PBEsol on HSE06 geometries predicts that a N–F defect pair (N_O–F_i) in α-quartz silicon(IV) oxide (charge -1, spin 1/2, about C1 symmetry, nucleus: F with 1 Si at 1.72 Å, part of the defect, 2.22 Å from the atom with the most spin) (remark: in a test radical the isotropic part was over 25% off the all-electron value) has an isotropic ¹⁹F hyperfine coupling constant of 148 MHz and an anisotropic hf coupling A_aniso of ¹⁹F (A∥ = A_iso + 2A_aniso) of 207 MHz. r2SCAN on HSE06 geometries predicts that a F–F defect pair (F_i–F_i) in 4H-carborundum (#186) (4H polytype, charge -1, spin 1/2, about Cs symmetry, nucleus: F with 1 Si at 1.70 Å, part of the defect, 2.21 Å from the atom with the most spin, mean of 2 alike) (remark: this charge is never the stable one; in a test radical the isotropic part was over 25% off the all-electron value) has an isotropic ¹⁹F hyperfine coupling constant of 322 MHz and an anisotropic hf coupling A_aniso of ¹⁹F (A∥ = A_iso + 2A_aniso) of 73.5 MHz.